{"formula": "rhombohedral RbNa2TmF6", "sg": "R3, no. 146", "case": "Ho-for-Na substitution, site 3a at 0 0 0.22", "xc": "r²SCAN with HSE06 band edges", "number of unpaired non-4f electrons (q = +1)": 1}
{"formula": "Zn2SnSiP4", "sg": "I-4", "case": "Gd on Zn's site, site 2c at 0 0.5 0.25", "xc": "r²SCAN with HSE06 band edges", "number of unpaired non-4f electrons (q = +1)": 0.00, "number of unpaired non-4f electrons (q = 0)": 1, "number of unpaired non-4f electrons (q = -1)": 0.00}
{"formula": "rhombohedral RbTmO2", "sg": "R-3m, no. 166", "case": "vacancy on the Tm sublattice", "xc": "r²SCAN with HSE06 band edges", "number of unpaired non-4f electrons (q = +3)": 2}
{"formula": "RbNa2BO3", "sg": "Pmmn", "case": "Pr on Na's site", "xc": "r²SCAN with HSE06 band edges", "remark": "further charges may be stable", "number of unpaired non-4f electrons (q = 0)": 2}